First-principles data

Calculations on CF3COOH(ads) on β-Si3N4(0001), surface termination 6.0 NH2/nm² + 6.0 NH/nm² (coverage 0.67 per nm², reacted: split into C2O2F3 (unbound) and H (on N), 1 O-H bond opened) with r²SCAN+rVV10 yield a shortest bond from adsorbate H to surface N of 1.06 Å and a shortest hydrogen bond (N-H···O, from the surface's H to the acceptor) of 1.60 Å.